DFT results

Within LDA, a neutral In vacancy (site 4 of 4) in In7P3As4 [Imm2] (28-atom cell, from the pure elements) (remark: doubtful: it includes the strain energy of another functional's geometry) is found to have a defect formation enthalpy ΔH_f of 4.0 eV. Within PET-OMat-S+D3(BJ) (machine-learned potential), the neutral Cuᵢ defect in Sn₂ZrHfS₈ [#10] (24-atom cell, from the pure elements) is found to have a defect formation enthalpy ΔH_f of -0.4 eV. Within GGA-PBEsol, the neutral V(As) defect (site 3 of 3) in Ga₉NAs₈ [#157] (36-atom cell, from the pure elements) is found to have a defect formation enthalpy ΔH_f of 2.5 eV. A neutral Cu-on-Al antisite (8-fold site) in SrCu2Al3 [Cmcm] (24-atom cell, from the pure elements) was studied in HSE (remark: doubtful: it includes the strain energy of another functional's geometry), where its defect formation enthalpy ΔH_f equals 0.5 eV. Within vdW-DF3-opt1, the neutral V(Zn) defect (site 1 of 2) in Zn₂Hg₃Cd₂Te₇ [#8] (42-atom cell, from the pure elements) (remark: doubtful: it includes the strain energy of another functional's geometry) is found to have a defect formation enthalpy ΔH_f of 2.1 eV. A neutral C vacancy (next to 4 Hf and 2 Zr) in Hf2Zr2C3 [P-1] (28-atom cell, from the pure elements) was studied in r²SCAN, where its defect formation enthalpy ΔH_f equals 2.2 eV. Within r²SCAN, the neutral Pd(Mo) defect in MoPdP₂ [#194] (32-atom cell, from the pure elements) is found to have a defect formation enthalpy ΔH_f of 2.3 eV. The neutral V(Cd) defect (site 6 of 6) in Cd₆SSeTe₄ [#156] (36-atom cell, from the pure elements) was studied in LDA (remark: doubtful: it includes the strain energy of another functional's geometry), where its defect formation enthalpy ΔH_f equals 3.2 eV. Within LDA, the neutral V(Zn) defect in ZnCu₂Zr₂ [#127] (30-atom cell, from the pure elements) (remark: doubtful: it includes the strain energy of another functional's geometry) is found to have a defect formation enthalpy ΔH_f of 3.0 eV. A neutral O vacancy (5-fold site) in C2BiO3 [C2/m] (36-atom cell, from the pure elements) was studied in MACE-MPA-0+D3(BJ) (machine-learned potential), where its defect formation enthalpy ΔH_f equals 3.5 eV. The neutral Vac(W) defect (6-fold site) in W₅V₈ [#166] (52-atom cell, V-rich) was studied in HSE (remark: doubtful: it includes the strain energy of another functional's geometry), where its defect formation enthalpy ΔH_f equals 2.6 eV. Within vdW-DF2, the neutral Nᵢ defect in Pt₅MnP [#123] (28-atom cell, from the pure elements) (remark: doubtful: it includes the strain energy of another functional's geometry) is found to have a defect formation enthalpy ΔH_f of 3.8 eV. The neutral Tl(Ca) defect in Tl₃Ca [#221] (32-atom cell, Ca-rich) was studied in SG4 (remark: doubtful: it includes the strain energy of another functional's geometry), where its defect formation enthalpy ΔH_f equals 1.7 eV. The neutral V(N) defect (next to 6 Sc) in InScN₂ [#47] (24-atom cell, from the pure elements) was studied in r2SCAN+D3(BJ), where its defect formation enthalpy ΔH_f equals 5.0 eV. Within r²SCAN, the neutral V(Ge) defect in SnGe₂SiO₈ [#10] (48-atom cell, from the pure elements) is found to have a defect formation enthalpy ΔH_f of 12.1 eV. Within r²SCAN, the neutral V(Cd) defect (site 5 of 6) in ZnCd₆Te₇ [#160] (42-atom cell, from the pure elements) is found to have a defect formation enthalpy ΔH_f of 2.9 eV.